DFT results

Compound & Space group & Case & Functional & Result \\
\hline
wurtzite AlN & P63mc & Mg on Al's site, charge -1, atom: Al with 4 N at 1.84 to 1.91 Å, 3.1 Å from the defect & r²SCAN & Bader charge of Al (ground state) 2.40 e; change in the Bader charge of Al (from the perfect crystal) 0.00 e \\
hydroxylated (0001) surface of α-Al$_2$O$_3$ with a bridging OH density of 15.3 nm⁻² & - & Al atom (bonded to 3 Br, and to 3 O of the surface) of intact adsorbed AlBr3, coverage 0.73 × 10¹⁴ cm⁻² & r2SCAN on r2SCAN+rVV10 geometries & Bader charge of Al (ground state) 2.42 e; Bader charge of Al (with the core hole, counting its charge) 2.42 e; adsorbate's gain of Bader electrons with the core hole (which overstates the charge transfer) 0.28 \\